{"compound": "cubic scandium oxide", "system": "Pd_i defect", "method": "r²SCAN with HSE06 band edges", "remark": "a lower state may be missing; less sure for a partly filled d or f shell; an unsure finite-size correction; the host's gap may be too narrow", "ε(+4/+3) − Ev [eV]": 1.04, "Ec − ε(+4/+3) [eV]": 4.66, "ε(+3/+2) − Ev [eV]": 1.35, "Ec − ε(+3/+2) [eV]": 4.35}
{"compound": "gas-phase DEA reaction MoCl4Br + e⁻ → MoCl3Br + Cl⁻", "method": "CCSD(T)//ωB97X-D3(BJ)", "remark": "not checked against measurements; some of this molecule's thresholds have a large triples correction", "thermochemical onset at 0 K [eV]": -1.66}
{"compound": "a-InGaO (In:Ga = 1:2)", "system": "O atom (neighbours Ga at 1.81 Å (which has 4 O), In at 2.05 Å (5 O), In at 2.22 Å (7 O)), defect-free, quenched sample 6, 1 eV broadening, energy scale calibrated to ZnO's measured peak", "method": "LAK with a full core hole on r²SCAN geometries", "remark": "such values missed their lab check; a learned potential made the glass", "oxygen K-edge XAS onset (0.25 Mb cross-section threshold) [eV]": 531.55, "O K-edge XAS centroid (528–548 eV) [eV]": 538.72, "energy position of peak 1 of 3 in the O K-edge X-ray absorption near-edge structure [eV]": 533.7, "O K-edge XAS peak position (peak 2 of 3) [eV]": 539.5, "O K-edge photoabsorption peak location (no. 3 of 3) [eV]": 546.0}
{"compound": "cubic indium oxide", "system": "V_In-F_i complex, on the In site with 6 O neighbours at a mean 2.19 Å, net spin 1 μB at charge -1 and 0 μB at charge -2", "method": "HISS", "remark": "one charge is never the lowest (negative U); the same atoms are lower as another defect; a lower electronic state was found; it has rearranged away from the named sites; such values missed their lab check", "Franck–Condon shift dFC in charge state -2, from the geometry of charge state -1 [eV]": 3.30}
{"compound": "a-InGaO (In:Ga = 3:1)", "system": "O atom (bonded to 2 In and 1 Ga; 2.87 Å from the defect) at interstitial H (charge -1; as H on metal; nearest metals In at 1.8 Å, In at 1.9 Å, Ga at 2.8 Å, In at 3.1 Å and In at 3.4 Å)", "method": "DFT (r2SCAN)", "remark": "such values missed their lab check; a learned potential made the glass; usually not the lowest form at this charge", "nuclear quadrupole coupling constant C_Q of ¹⁷O [MHz]": 5.89, "η (EFG)": 0.49}
{"compound": "gaseous SnEt4", "system": "name: tetraethyltin", "method": "binary-encounter-Bethe (BEB) theory on G0W0 levels//ωB97X-D3(BJ)", "remark": "not checked against measurements", "total EI cross section (70 eV) [Å²]": 29.4, "total EI cross section (100 eV) [Å²]": 28.1, "total EI cross section (200 eV) [Å²]": 21.7, "total EI cross section (500 eV) [Å²]": 12.4, "total EI cross section (1000 eV) [Å²]": 7.44}
{"compound": "a-InGaZnO (In:Ga:Zn = 1:4:1)", "system": "Zn atom (bonded to 5 O; 3.99 Å from the defect) at interstitial H (charge +1; as a hydroxyl; nearest metals Ga at 2.5 Å, Ga at 2.6 Å, Ga at 2.6 Å, Ga at 3.1 Å and Ga at 3.2 Å)", "method": "DFT (r2SCAN)", "remark": "such values missed their lab check; a learned potential made the glass", "C_Q(⁶⁷Zn) [MHz]": 15.3, "η (EFG)": 0.63}
{"compound": "a-InZnO (In:Zn = 5:1)", "system": "Zn atom (bonded to 5 O at 1.99 to 2.15 Å), defect-free, quenched sample 3", "method": "LAK on r²SCAN geometries", "remark": "such values missed their lab check; a learned potential made the glass", "C_Q(⁶⁷Zn) [MHz]": -11.6}
{"compound": "the aqueous cleavage of the Si-N bond of Si(NH2)F2-N(SiH3)2 (a cluster model of silicon nitride) by H3PO4 with H3O⁺", "system": "3 further explicit waters, etchant at 1 mol/L, its parts already together, associative path", "method": "ωB97M-V/C-PCM//B3LYP-D4", "remark": "this method missed its lab check; in ωB97M-V/SMD it lies below a neighboring minimum, so is no barrier from that side", "G(TS4) − G(separated reactants) for H transfer at 25 °C [kJ/mol]": -46.9}
{"compound": "cyclo[CCCHCHCH] adsorbed on Si-terminated PtSi(011) (axes b < a < c) precovered with 12.7 Pt per nm²", "system": "1.58 nm² cell", "method": "rev-vdW-DF2", "remark": "the surface itself rearranges; the layer rearranges into a lower form than its reference; the layer is metastable", "shortest adsorbate-to-substrate C–Pt bond distance [Å]": 2.00, "longest carbon-carbon bond length in the adsorbate [Å]": 1.48, "d_max(C-H) within the adsorbate [Å]": 1.10}
{"compound": "amorphous In-Ga-Zn oxide (In:Ga:Zn = 1:2:1)", "system": "O atom (bonded to 1 In, 1 Ga and 2 Zn; 3.32 Å from the defect) at interstitial H (charge +1; as a hydroxyl; nearest metals Ga at 2.5 Å, Ga at 2.5 Å, Zn at 2.9 Å, In at 3.0 Å and In at 3.9 Å)", "method": "DFT (r2SCAN)", "remark": "such values missed their lab check; a learned potential made the glass", "nuclear quadrupole coupling constant C_Q of ¹⁷O [MHz]": 1.54, "η (EFG)": 0.16}
{"compound": "Si(111) slab with every first-layer Si singly terminated by Cl", "system": "O atom (in O2Ru; bonded to Ru) of reacted RuO4 (split into ClO2Ru (with Cl from the slab, on Si) and 2 × O (on Si)), coverage 0.87 per nm²", "method": "r²SCAN ΔSCF on r²SCAN+rVV10 geometries", "remark": "its lab check passed, but had no case like this; other products may be lower; less sure, as electrons probably drifted into a level that the hole pulls down", "O 1s binding energy (referenced to the vacuum level of the adsorbate-free surface, calibrated to one measured line) [eV]": 536.88}
{"compound": "Ag at the Σ3(111)[1-10] symmetric tilt CTB of fcc Rh", "system": "substituting for Rh, 3.2 solute atoms per nm²", "method": "r²SCAN + Landauer transport", "remark": "this method missed its lab check on pure metals' clean boundaries; may not be converged", "ΔγGB (specific resistance change from the clean GB) [fΩ m²]": 0.123, "specific resistance [fΩ m²]": 0.197, "average probability of electron reflection [%]": 30.4, "area-normalized Landauer conductance [×10¹⁵ S/m²]": 1.540}
{"compound": "gaseous MnF", "system": "name: manganese monofluoride", "method": "binary-encounter-Bethe (BEB) theory on G0W0 levels//ωB97X-D3(BJ)", "remark": "not checked against measurements", "electron-impact ionisation rate coefficient for Maxwellian electrons at kT = 2 eV [m³/s]": 2.8e-16, "electron-impact ionisation rate coefficient for Maxwellian electrons at kT = 3 eV [m³/s]": 1.6e-15, "electron-impact ionisation rate coefficient for Maxwellian electrons at kT = 5 eV [m³/s]": 8.3e-15, "electron-impact ionisation rate coefficient for Maxwellian electrons at kT = 10 eV [m³/s]": 3.7e-14}
{"compound": "O3 adsorbed on CH2CHCH2-precovered Ru(0001) with 2.9 CH2CHCH2 per nm²", "system": "1.02 nm² cell", "method": "RPBE//rev-vdW-DF2", "remark": "the same calculation in rev-vdW-DF2 missed its lab check on clean surfaces; a stray imaginary mode, so a lower structure may lie near; an adsorbed state may be short-lived; it may split as it lands", "energy of adsorption (negative = exothermic) [eV]": -2.43}
{"compound": "ferroelectric orthorhombic (Pca2_1) ZrO2 with 1.56% uncompensated oxygen vacancies (per O site)", "system": "(001) film at -2% biaxial strain, Zr32O63 cell, uniform polarization reversal with oxygen crossing the cation planes, through Pbcm", "method": "r²SCAN+rVV10", "remark": "this method missed its lab check; real films switch at far lower fields", "Ec (intrinsic, max. path slope, forward) [MV/cm]": 15.4, "backward intrinsic coercive field (maximum-slope estimate from the switching path) [MV/cm]": 15.6}
{"compound": "polar Pca2₁ phase of HfO2 with 12.5 cat.% La and 6.25 cat.% Mo", "system": "stress-free, one quasi-random Hf26La4Mo2O64 cell, single domain, axis 1 the long one and 3 along the polarization as counted from fluorite", "method": "DFT (r2SCAN)", "remark": "not checked against measurements", "elastic tensor component C44 [GPa]": 75, "elastic tensor component C55 [GPa]": 53, "elastic tensor component C66 [GPa]": 92}
{"compound": "amorphous Ga2O3", "system": "hydroxyl's O at an O vacancy holding two H (charge +2)", "method": "LAK ΔSCF on r²SCAN geometries", "remark": "a learned potential made the glass", "dispersion (1 s.d.) of oxygen 1s core-level shifts among 8 sites [eV]": 0.44}
{"compound": "the reactant complex of the gas-phase abstraction Rh(EtCp)(chd) + Br → Rh(cyclo[C(CH2CH2)CHCHCHCH])(chd) + HBr", "system": "doublet; chd: 1,3-cyclohexadiene", "method": "ωB97X-D3(BJ)", "r(C–H) of the scissile bond [Å]": 1.10, "Mayer bond order for the carbon–hydrogen bond that undergoes cleavage in the reaction": 0.96, "Br–H separation for the bond created by the reaction [Å]": 3.16, "MBO(Br–H) for the bond formed during the reaction": 0.00}
{"compound": "rock salt zirconium nitride", "system": "zirconium-vacancy-assisted migration of zirconium-site nickel, path: the lowest for long-range travel", "method": "DFT (r2SCAN)", "remark": "not checked against measurements", "E_mig [eV]": 2.63}
{"compound": "Al6Re", "space_group": "Cmcm, no. 63", "system": "stoichiometric crystal", "method": "r²SCAN + transition-state theory with r²SCAN vibrations", "remark": "this method missed its lab check on diffusion in compounds; a lower path may exist", "activation energy for net-transport (non-tracer) diffusion of whole formula units along the b axis at 300 °C [eV]": 4.13, "log10[Df.u. (cm² s⁻¹)] for net mass transport, not tracer diffusion, at 100 °C, ∥ b": -53.1, "log10[Df.u. (cm² s⁻¹)] for net mass transport, not tracer diffusion, at 300 °C, ∥ b": -33.7, "log10[Df.u. (cm² s⁻¹)] for net mass transport, not tracer diffusion, at 400 °C, ∥ b": -28.3, "b-axis D0 of the net-transport diffusivity of complete formula units, not tracer [cm²/s]": 400, "activation volume of the effective mass-transport diffusion coefficient of complete formula units, non-tracer, ∥ b [atomic volumes]": -0.95}
{"compound": "Si3H8* → SiH3SiH2SiH2* + H* on I-precovered, Si-terminated tetragonal MoSi2(112) (5.6 I/nm²)", "system": "1.24 nm² cell", "method": "optB88-vdW//rev-vdW-DF2", "remark": "the same calculation in rev-vdW-DF2 missed its lab check on clean surfaces' barriers; the surface itself rearranges; the layer rearranges into a higher form than its reference, and a lower one may exist; the barrier may be far too high, as the path may not begin at the reactant's lowest pose; the search may have missed a lower arrangement of the layer", "reverse activation barrier from the separately adsorbed products [eV]": 1.14}
{"compound": "SiH3SiHSiH3 adsorbed on Si-terminated Mo3Si(110) precovered with 8.9 Cl per nm²", "system": "1.35 nm² cell", "method": "r²SCAN+rVV10//rev-vdW-DF2", "remark": "the same calculation in rev-vdW-DF2 missed its lab check on clean surfaces; the layer rearranges into a higher form than its reference, and a lower one may exist", "E_f (vs. SiH4(g), H2(g)) [eV]": 0.41}
{"compound": "a-InGaZnO (In:Ga:Zn = 2:3:1)", "system": "O atom (bonded to 1 In and 2 Ga; 2.77 Å from the defect) at an O vacancy with one H 2.9 Å away (charge -1; as H on metal; the missing O was bonded to 1 In and 2 Ga; the metals nearest to the vacant site are Ga at 1.4 Å, Ga at 1.6 Å, In at 2.2 Å, Ga at 2.8 Å and Ga at 3.5 Å)", "method": "HSE06 on r²SCAN geometries", "remark": "such values missed their lab check; a learned potential made the glass; metals trap two of the electrons, and in HSE06 such forms are almost never as stable as charge +1", "nuclear quadrupole coupling constant C_Q of ¹⁷O [MHz]": 5.12}
{"compound": "a-InGaO (In:Ga = 2:1)", "system": "O atom (neighbours Ga at 1.88 Å (which has 5 O), Ga at 1.91 Å (5 O), In at 2.20 Å (6 O), In at 2.46 Å (6 O)), defect-free, quenched sample 7", "method": "r²SCAN ΔSCF", "remark": "not checked against measurements; a learned potential made the glass", "O 1s core-level shift (CLS) from the mean O binding energy in the pristine film [eV]": -0.17}
{"compound": "hydroxylated monoclinic HfO2(-111), with 2.3 terminal OH and 2.3 bridging OH per nm²", "system": "band of the bend of OH bonded to two Hf (the highest in wavenumber of 7 such; one mode per cell) at the reacting site before the step O-H* + O-Hf(OH)3* → (O)2Hf(OH)2* + H2O (earlier: HfCl4 binds at O-H and loses Cl as HCl, then H2O replaces the grafted group's Cl with OH, releasing HCl (three times)), 1.3 nm² cell", "method": "rev-vdW-DF2", "remark": "not checked against measurements", "absolute IR intensity A per cell (E-field perpendicular to the surface) [km/mol]": 0.8}
{"compound": "gas-phase dissociation MnCp(CO)2(NH3) → Mn(CO)2(NH3) + Cp", "method": "PBE0-D3(BJ)//ωB97X-D3(BJ)", "remark": "not checked against measurements; the double hybrid and the other functionals disagree", "D_0 [eV]": 3.63}
{"compound": "zinc-blende GaAs", "space_group": "F-43m", "system": "interstitial W, charge +1, spin 1/2, about C3v symmetry, nucleus: W with 4 Ga at 2.57 to 2.74 Å and 6 As at 2.78 to 2.89 Å, part of the defect and with the most spin", "method": "hybrid DFT (HSE06)", "remark": "transition-metal guests' couplings missed their lab check; the orbital term is left out, and may be large; the isotropic part lacks core polarization; in a test radical the isotropic part was over 25% off the all-electron value", "axial hyperfine parameter b for ¹⁸³W (with A∥ = a + 2b) [MHz]": 16.8}
{"compound": "a-InGaZnO (In:Ga:Zn = 2:1:1)", "system": "O atom (bonded to 3 In; to 4 In without the defect; 2.80 Å from the defect) at an O vacancy (charge +2; the missing O was bonded to 2 In and 1 Ga; nearest metals In at 2.0 Å, In at 2.3 Å, Ga at 2.5 Å, In at 3.1 Å and In at 3.4 Å)", "method": "LAK on r²SCAN geometries", "remark": "such values missed their lab check; a learned potential made the glass; includes a lasting rearrangement of the glass", "nuclear quadrupole coupling constant C_Q of ¹⁷O [MHz]": 3.53}
{"compound": "a-InZnO (In:Zn = 1:5)", "system": "10 O atoms (those within 4 Å of the defect) at an O vacancy (charge +2; the missing O was bonded to 4 Zn; nearest metals Zn at 2.2 Å, Zn at 2.2 Å, Zn at 2.3 Å, Zn at 2.6 Å and In at 2.9 Å)", "method": "DFT (r2SCAN)", "remark": "not checked against measurements; a learned potential made the glass; without the cell's charged background, about 0.2 eV higher per unit of positive charge", "mean initial-state O 1s core-level shift (CLS) in binding energy vs. the same atoms without the defect [eV]": 0.05}
{"compound": "H3PO4-assisted attack of water on Si(OH)3-OSn(OH)3 (a cluster representing tin silicate) that breaks the Si–O bond in aqueous solution", "system": "3 further explicit waters, etchant at 1 mol/L, associative path", "method": "ωB97M-V/C-PCM//B3LYP-D4", "remark": "this method missed its lab check; in ωB97M-V/SMD it lies below a neighboring minimum, so is no barrier from that side; includes the metal's uptake of water; the metal may hold too few waters; forms with a further bridge, which can be much lower, were left out", "ΔG(TS3, H transfer) vs. separated reactants at 25 °C [kJ/mol]": 1.0}
{"compound": "(101) surface of α-cristobalite SiO2 with 4.9 Q³ silanols per nm²", "system": "reaction Mg-O-H* + ZnEt2 → Mg-O-ZnEt* + C2H6 (next cycle's ligand exchange; following O-H* + MgCp2 → O-Mg(C5H5)* + CpH and then O-Mg(C5H5)* + H2O → O-Mg(OH)* + CpH; the grafted Mg is bonded to two O and one OH of the surface), 1.63 nm² cell", "method": "transition-state theory on rev-vdW-DF2//r²SCAN+rVV10", "remark": "r2SCAN+rVV10 missed its lab check on barriers; other bonds change too; the starting surface has a lower form", "log10 of the pseudo-first-order rate constant (s⁻¹) for reaction of a free site with the gas at 1 Torr and 400 °C": 4.1, "log10 k for the surface reaction of the adsorbed reactant (k in s⁻¹, 100 °C)": 11.1, "log10 k for the surface reaction of the adsorbed reactant (k in s⁻¹, 200 °C)": 11.4, "log10 k for the surface reaction of the adsorbed reactant (k in s⁻¹, 300 °C)": 11.6, "log10 k for the surface reaction of the adsorbed reactant (k in s⁻¹, 400 °C)": 11.8}